DFT results

* freestanding (110)-oriented ZrO₂ thin film 8 cation layers thick, cut from the ferroelectric orthorhombic Pca2_1 phase, polar along c, each face carrying 5 H₂O per 37 Å² surface cell: r2SCAN+rVV10 (remark: not checked against measurements) surface stress along the cell's 5.08 Å edge (positive if tensile) -0.76 N/m, surface stress perpendicular to the cell's 5.08 Å edge (positive if tensile) -1.19 N/m, magnitude of the shear surface stress along the cell's 5.08 Å edge 0.00 N/m